Calculated properties

## gas-phase protonolysis Rh(hfac)(CO)2 + HI → RhI(CO)2 + Hhfac, Hhfac: hexafluoroacetylacetone (enol), hfac: hexafluoroacetylacetonate
ωB97X-D3(BJ) results
Rh–O bond distance (reacting bond, first reactant): 2.05 Å
first-reactant Mayer bond order for the Rh–O bond that undergoes reaction: 0.74
q(Rh) (Hirshfeld, reactant 1): 0.25 e
R_H–I (reacting bond in reactant 2): 1.61 Å
second-reactant Mayer bond order for the H–I bond that undergoes reaction: 0.99